{"formula": "Sr2H3Br", "sg": "P-3m1", "xc": "r²SCAN", "formation energy relative to the convex hull [meV atom⁻¹]": 5, "atomization energy per atom [eV/atom]": 3.12, "crystallographic density D_x [g/cm^3]": 3.95}
{"formula": "AgBaF6", "sg": "P-1", "xc": "r²SCAN", "hole effective mass m_h* at 9° to the [011] axis [m_0]": 14, "m* of holes at 26° from the a-axis [m_0]": 25}